TaNi4P2 (P4_2/mnm) by DFT (r2SCAN) => cell length a 6.786 Å, c lattice constant 3.498 Å, density 9.848 g/cm^3, mean NN distance 2.250 Å, shortest interatomic distance 2.179 Å
Ca2ZnO3 (Immm) by rigid-ion Morse (force field) => lowest zone-center optical phonon frequency (negative if imaginary) -146.5 cm^-1
Ca2PtAu (P2_1/m) by DFT (PBEsol) => lowest zone-center optical phonon frequency (negative if imaginary) 48.15 cm^-1
enargite-type Cu3SbS4, chromium on the antimony site, 1 out of 4 by DFT (PBEsol) => density of electronic states g(E) within roughly 0.4 eV on either side of the Fermi level 0.314 states/eV per atom, spin polarization near the Fermi level 21.05 %, total spin magnetic moment of the cell 1.014 μ_B, largest on-site spin moment 1.413 μ_B
Sc6N5 (C2/m), neutral N vacancy (site 2 of 3), 33-atom cell by DFT (r2SCAN) => avg. 1NN radial relaxation around the defect (+ outward, − inward) 0.076 Å, largest displacement magnitude among host-lattice atoms 0.080 Å
CdHg4S2Se3 (Imm2) by DFT (PBEsol) => ΔEf -0.27 eV per atom
Na3H2I (Immm), (100) surface, 8.6 Å film by DFT (PBEsol) => valence band maximum below the vacuum level 4.78 eV
BaPd2Au (R-3m), (11-20) facet, film 11.6 angstroms in thickness by HISS (remark: doubtful: it includes the strain energy of another functional's geometry) => surface energy 0.81 J m⁻²
Re4Al11 (P-1), neutral C interstitial, 30-atom cell by hybrid DFT (HSE06) => density of electronic states g(E) within roughly 0.4 eV on either side of the Fermi level 0.196 states/eV per atom
SrTl2O2 (R-3m) by r2SCAN+D3(BJ) => volume 20.6 A^3/atom
TlMnSbI6 (P312), neutral hydrogen interstitial, 27-atom supercell, referenced to the pure elements by optB88-vdW (remark: doubtful: it includes the strain energy of another functional's geometry) => E_form 0.93 eV
Sc2ZrN3 (Immm) by DFT (r2SCAN) => cell length a 3.202 Å, b-axis lattice constant 4.519 Å, c lattice constant 9.603 Å, density 5.334 g/cm^3, mean NN distance 2.259 Å, shortest interatomic distance 2.259 Å
MgYNi2Si2 (P-3m1) by BLYP => density of electronic states g(E) within roughly 0.2 eV on either side of the Fermi level 0.517 states/eV per atom
TiAl3N4 (I4/mmm), (100) facet, film 6.2 angstroms in thickness by hybrid DFT (HSE06) => density of electronic states g(E) within roughly 0.2 eV on either side of the Fermi level 0.220 states/eV per atom
Ca3Pd2Ag7 (C2/m), neutral hydrogen interstitial, 36-atom supercell, referenced to the pure elements by MACE-MPA-0 (machine-learned potential) (remark: doubtful) => E_form -0.20 eV
Mg3IrZn8 (Cm), neutral carbon interstitial, 36-atom supercell, referenced to the pure elements by r2SCAN+SOC (remark: doubtful: it includes the strain energy of another functional's geometry) => E_form 3.02 eV